DFT results

Compound; Space group; System; Theory; Remark; Result
Sc2SiTe; No. 166; biaxially strained by +1% in the (10-10) plane; PET-OMat-S (machine-learned potential); -; "strain-induced change in total energy 1.711 meV per atom; mean in-plane stress (negative in compression) 1.152 GPa"
Ga5InP3Sb3; No. 156; biaxially strained by -2% in the (11-20) plane; DFT (PBEsol); -; "strain-induced change in total energy 6.734 meV per atom; mean in-plane stress (negative in compression) -2.252 GPa"
PbSn2ZnS4; Cm; +3% biaxial strain in the (100) plane; r2SCAN+SOC; -; "strain-induced change in total energy 6.285 meV per atom; mean in-plane stress (negative in compression) 1.256 GPa"
ZnBe3SeTe3; No. 6; biaxially strained by -2% in the (100) plane; r2SCAN meta-GGA; -; "strain-induced change in total energy 8.198 meV per atom; mean in-plane stress (negative in compression) -2.992 GPa"
ordered Hf0.5Ti0.5SiO4; No. 21; -2.25% strain along [010], no Poisson relaxation; r2SCAN+D3(BJ)-ATM; -; "strain-induced change in total energy 5.613 meV per atom; stress along the uniaxial loading direction (positive for tension) -7.635 GPa"
ordered Rb0.5Cs0.25K0.25AgS; No. 12; biaxially strained by +1% in the (100) plane; CHGNet 0.3.0 (machine-learned potential); -; "strain-induced change in total energy 1.103 meV per atom; mean in-plane stress (negative in compression) 0.604 GPa"
Mg2BaO3; No. 71; biaxially strained by -0.8% in the (100) plane; r2SCAN meta-GGA; -; "strain-induced change in total energy 1.019 meV per atom; mean in-plane stress (negative in compression) -1.374 GPa"
SiGe; Pmma; +3% biaxial strain in the (010) plane; Tersoff (force field); -; "strain-induced change in total energy 21.44 meV per atom; mean in-plane stress (negative in compression) 5.123 GPa"
SnHgYb; No. 186; biaxially strained by +1% in the (0001) plane; DFT (PBEsol); -; "strain-induced change in total energy 2.068 meV per atom; mean in-plane stress (negative in compression) 1.315 GPa"
rock-salt magnesium selenide; -; -2.25% [111] uniaxial strain; SCAN+rVV10; -; "strain-induced change in total energy 3.910 meV per atom; stress along the uniaxial loading direction (positive for tension) -2.684 GPa"
Ag2ZnSiO4; Pc; +3% biaxial strain in the (001) plane, other dimensions held; r2SCAN meta-GGA; -; "strain-induced change in total energy 16.04 meV per atom; mean in-plane stress (negative in compression) 6.215 GPa"
ordered Mg0.75Zn0.25O; No. 156; +2% strain along [0001], no Poisson relaxation; BLYP; -; "strain-induced change in total energy 3.055 meV per atom; stress along the uniaxial loading direction (positive for tension) 3.784 GPa"
aluminum orthoniobate; No. 13; biaxially strained by -2% in the (100) plane; r2SCAN meta-GGA; -; "strain-induced change in total energy 7.358 meV per atom; mean in-plane stress (negative in compression) -5.736 GPa"
wurtzite cadmium(II) selenide; -; +1.5% [11-20] uniaxial strain; DFT-LDA; -; "strain-induced change in total energy 0.861 meV per atom; stress along the uniaxial loading direction (positive for tension) 0.667 GPa"
L12 Pt3Fe; -; -1.5% [110] uniaxial strain; MACE-MPA-0 (machine-learned potential); not the ground state; "strain-induced change in total energy 3.171 meV per atom; stress along the uniaxial loading direction (positive for tension) -4.688 GPa"
gallium orthoniobate; No. 12; biaxially strained by +0.75% in the (001) plane; r2SCAN+D3(BJ)-ATM; -; "strain-induced change in total energy 1.552 meV per atom; mean in-plane stress (negative in compression) 2.644 GPa"
ordered Mg0.25Cd0.75S; No. 160; biaxially strained by -1.5% in the (10-10) plane; DFT (PBEsol); -; "strain-induced change in total energy 2.729 meV per atom; mean in-plane stress (negative in compression) -1.205 GPa"
hexagonal digallium trisulfide; -; +2% biaxial strain in (0001), no Poisson relaxation; r2SCAN meta-GGA; -; "strain-induced change in total energy 4.060 meV per atom; mean in-plane stress (negative in compression) 1.385 GPa"
InCd2KSe4; No. 121; biaxially strained by +2% in the (001) plane; r2SCAN meta-GGA; -; "strain-induced change in total energy 1.045 meV per atom; mean in-plane stress (negative in compression) 0.320 GPa"
orthorhombic dicadmium stannate; -; +2.4% shear deformation between [001] and [010]; DFT (PBEsol); -; "strain-induced change in total energy 1.194 meV per atom; shear stress component 1.261 GPa"
h-boron nitride; No. 194; +2.4% biaxial strain in (0001), no Poisson relaxation; rev-vdW-DF2; -; "strain-induced change in total energy 32.24 meV per atom; mean in-plane stress (negative in compression) 22.96 GPa"
calcium zinc oxysulfide; No. 186; -0.75% [11-20] uniaxial strain; DFT (PBEsol); -; "strain-induced change in total energy 0.306 meV per atom; stress along the uniaxial loading direction (positive for tension) -0.775 GPa"
GaAl3BAs5; R3m; -2.25% biaxial strain in the (0001) plane; DFT (PBEsol); -; "strain-induced change in total energy 11.28 meV per atom; mean in-plane stress (negative in compression) -3.957 GPa"
AlB2-type scandium diboride; -; +3% strain along [0001], no Poisson relaxation; SevenNet-0 (machine-learned potential); -; "strain-induced change in total energy 6.090 meV per atom; stress along the uniaxial loading direction (positive for tension) 6.467 GPa"
elemental lithium; No. 229; +2.4% [001] uniaxial strain; PET-OMAD-S (machine-learned potential); -; "strain-induced change in total energy 0.049 meV per atom; stress along the uniaxial loading direction (positive for tension) 0.001 GPa"
galena (lead monosulfide); -; biaxially strained by +1% in the (111) plane; DFT-LDA; -; "strain-induced change in total energy 1.102 meV per atom; mean in-plane stress (negative in compression) 0.785 GPa"
RhV; No. 10; +2% biaxial strain in (001), no Poisson relaxation; PET-OMat-S (machine-learned potential); -; "strain-induced change in total energy 16.23 meV per atom; mean in-plane stress (negative in compression) 9.034 GPa"
CdHgZn2Se4; Cm; +2% uniaxial strain along [100]; DFT (PBEsol); -; "strain-induced change in total energy 1.742 meV per atom; stress along the uniaxial loading direction (positive for tension) 1.115 GPa"
zinc-blende indium monoantimonide; -; +2% strain along [110], no Poisson relaxation; LAK; -; "strain-induced change in total energy 2.912 meV per atom; stress along the uniaxial loading direction (positive for tension) 1.430 GPa"
SnAgSb; No. 216; +2.25% [001] uniaxial strain; HISS+SOC; -; "strain-induced change in total energy 1.976 meV per atom; stress along the uniaxial loading direction (positive for tension) 1.046 GPa"
AlIrMnTa; No. 216; +1.5% strain along [111], no Poisson relaxation; LAK; -; "strain-induced change in total energy 4.148 meV per atom; stress along the uniaxial loading direction (positive for tension) 6.206 GPa"
6H-SiC; P63mc; +1.6% biaxial strain in the (0001) plane; r2SCAN meta-GGA; -; "strain-induced change in total energy 9.832 meV per atom; mean in-plane stress (negative in compression) 9.332 GPa"